According to ωB97X-D3(BJ), gaseous MoO2ClI⁺ (doublet, cation of: chloroiododioxomolybdenum) has a ∠(I–Mo–O)_max of 105 ° and an O–Mo–O angle of 107 °.